We ran rev-vdW-DF2//r2SCAN+rVV10 on tricarbonyl(trimethylenemethane)ruthenium adsorbed on a full inhibitor layer of 1,2,4-triazole (bound by triazole → C2H2N3* + ½ H2; 5.6 per nm²) on clean TiN (100) facet (1.78 nm² cell) (remark: not checked against measurements) and found that its molecular ΔE_ads (negative for binding) is -0.54 eV.

We ran RPBE//r2SCAN+rVV10 on tetrakis(tert-butoxo)hafnium adsorbed on pristine W(110) (1.48 nm² cell) (remark: not checked against measurements) and found that its molecular ΔE_ads (negative for binding) is 1.72 eV.